Compound, Space group, Theory, Atomization energy per atom [eV per atom]
CaMg₂Se₂S, #44, AFQMC, 3.999